DFT results

Compound	Space group	Theory	Result
CrMn$_{2}$Fe$_{5}$	No. 139	r2SCAN	magnetization 1.91 T; DOS spin polarization at E$_{F}$ -49 %
chromium uranate	No. 60	r2SCAN+U	magnetization 0.63 T
Sc2VGaC	P4/mmm	r2SCAN	magnetization 0.26 T; DOS spin polarization at E$_{F}$ 17 %
Ce2TiO5	Pnma	r2SCAN+U	magnetization 0.19 T
Pu$_{4}$C$_{2}$Cl$_{5}$	No. 71	r2SCAN	magnetization 0.51 T; DOS spin polarization at E$_{F}$ 85 %
GdBi$_{3}$V$_{4}$O$_{16}$	No. 21	r2SCAN	magnetization 0.24 T
CrTi$_{3}$Sb$_{2}$(PO$_{4}$)$_{6}$	No. 1	r2SCAN+U	magnetization 0.050 T
C15 CaIr$_{2}$	No. 227	r2SCAN	magnetization 0.098 T; DOS spin polarization at E$_{F}$ 2 %
MnNi4Ga3	R-3m	r2SCAN	magnetization 0.56 T; DOS spin polarization at E$_{F}$ -25 %
MgCrTi(PO4)3	R3c	r2SCAN+U	magnetization 0.16 T
MnPd$_{12}$Au$_{5}$	No. 12	r2SCAN	magnetization 0.28 T; DOS spin polarization at E$_{F}$ -54 %
LiSc$_{3}$I$_{8}$	No. 166	r2SCAN+rVV10	magnetization 0.057 T; DOS spin polarization at E$_{F}$ 99 %
TaMnFeIr	No. 216	r2SCAN	magnetization 1.03 T; DOS spin polarization at E$_{F}$ 67 %
Ce$_{6}$Ni$_{6}$P$_{17}$	No. 217	r2SCAN	magnetization 0.043 T; DOS spin polarization at E$_{F}$ 22 %
Cs2NaMnI6	P-3m1	r2SCAN+U+rVV10	magnetization 0.12 T; DOS spin polarization at E$_{F}$ 99 %
Li$_{8}$AmO$_{6}$	No. 148	r2SCAN	magnetization 0.41 T